DFT results

Calculations on Mn₃Sn (Pm3̄n, cubic) with HSE06 hybrid DFT (remark: not the ground state; doubtful: it includes the strain energy of another functional's geometry) yield an energy relative to the P63/mmc structure of 18.01 meV/atom.